[r2SCAN meta-GGA] ordered CdGeAs₀.₅P₁.₅ [C2]: electron mass in the lightest direction = 0.08 mₑ, electron mass in the heaviest direction = 0.10 mₑ, electrons' distance to the next band at their edge = 0.65 eV, electrons' least distance to the next band, among the states near their edge = 0.57 eV, distance from the electrons' edge to the other spin's = 0.00 eV, hole mass in the lightest direction = 0.17 mₑ
[r2SCAN meta-GGA] SrAg₃As₂ [R3̄m]: net moment = 0.00 μB per atom
[r2SCAN+rVV10] Sc₆CoSb₂ [P6̄2m]: energy of formation = -0.66 eV per atom
[r2SCAN meta-GGA] Ba₂Cu₂O₃ [C2/m], (110) surface: surface energy = 0.54 J/m²
[r2SCAN+rVV10] CuInTeS [I212121]: volume = 25.1 Å³ per atom
[HSE06 hybrid DFT] YbNiBi [F-43m]: computed band gap = 0.00 eV
[r2SCAN meta-GGA] Mn₂Ni₅Ge [P4/mmm]: volume = 11.4 Å³ per atom
[r2SCAN meta-GGA] ordered CdSnAs₀.₅P₁.₅ [C2]: volume = 26.2 Å³ per atom
[r2SCAN+rVV10] HgGeSe [Imm2]: net moment = 0.00 μB per atom
[r2SCAN meta-GGA] Sc8V7WO32 [P1], (010) surface: surface energy = 0.54 J/m²
[r2SCAN+U] Li₄NiFe₃(PO₄)₄ [Pm]: shear modulus = 54 GPa, Young's modulus = 139 GPa
[r2SCAN+rVV10] Ca2Cd2Bi3 [C2/m]: net moment = 0.00 μB per atom
[r2SCAN+U] CaV₅O₇ [P2₁]: shear modulus = 88 GPa, Young's modulus = 227 GPa
[r2SCAN meta-GGA] La₃Ni₃Cu [Cmcm]: volume = 20.4 Å³ per atom
[r2SCAN meta-GGA] LiMg₃Zn [R3m]: density = 2.55 g/cm³, energy above competing phases = 33 meV/atom, cohesive energy = 1.72 eV/atom, states at Fermi level = 0.23 per eV per atom
[r2SCAN+rVV10, averaged at 300 K] nadorite (PbSbO₂Cl): mean hole mass = 1.58 mₑ